{"compound": "tetragonal Ca₆FNSn₂", "space_group": "I4/mmm", "method": "ωB97X", "calculated widest gap near the Fermi level [eV]": 3.947, "calculated gap between filled and empty levels [eV]": 3.947}
{"compound": "Ga6P5As", "space_group": "C2", "method": "GGA-PBEsol", "bulk modulus [GPa]": 82}
{"compound": "(111) cubic CrRh₃ surface", "space_group": "Pm3̄m", "system": "8.6 Å thick", "method": "LDA", "magnetic moment [μB/atom]": 0.40}
{"compound": "tetragonal Rh₈Ru", "space_group": "I4/mmm", "method": "GGA-PBEsol", "elastic constant C33 [GPa]": 488.4, "elastic constant C44 [GPa]": 223.5, "Poisson's ratio (Hill average)": 0.246, "longitudinal speed of sound in a polycrystal [km/s]": 6.575, "transverse speed of sound in a polycrystal [km/s]": 3.815, "elastic Debye temperature [K]": 529.6}
{"compound": "cubic Ca₈Rh", "space_group": "Fm3̄m", "method": "LDA", "calculated band gap [eV]": 0.00}
{"compound": "monoclinic AgCrSrTe₃", "space_group": "P2₁/m", "method": "r²SCAN", "largest spin moment on one atom [μB]": 3.387}
{"compound": "rhombohedral CoHfNiSi₃", "space_group": "R3m", "system": "neutral Si-site vacancy (next to 3 Co and 1 Ni), 24-site supercell, all Δμ = 0 relative to the elemental phases", "method": "r2SCAN+rVV10", "formation energy [eV]": 1.85}
{"compound": "rhombohedral F₆MgPb", "space_group": "R3̄", "system": "Bi-for-Pb substitution, 1-in-4 replacement", "method": "r2SCAN+rVV10", "substitution energy [eV]": -0.04}